Simulation summary

Ca2PoTe (P4/mmm) by HSE (remark: doubtful: it includes the strain energy of another functional's geometry) -> ΔH_mix relative to CaPo (Fm-3m) and CaTe (Fm-3m) 5.525 meV per atom